{"compound": "AlTi2W", "space_group": "P4/mmm, No. 123", "method": "r2SCAN", "lattice constant a [Å]": 3.250, "lattice constant c [Å]": 6.099, "density [g/cm³]": 7.903, "mean distance to the nearest neighbour [Å]": 2.736, "shortest distance between two atoms [Å]": 2.714}
{"compound": "SrCaAuP", "space_group": "Cm", "method": "PBEsol", "remark": "doubtful: it relaxed to a cell whose proportions differ from the given one's by over 8%", "formation energy [eV/atom]": -0.8}
{"compound": "MgIn2SnO6", "space_group": "R3", "method": "PBEsol", "bulk modulus [GPa]": 156}
{"compound": "NaCl-type strontium sulfide", "system": "neutral Sr self-interstitial, 32-atom cell, S-rich", "method": "MACE-MPA-0 (machine-learned potential)", "formation energy [eV]": 8.1}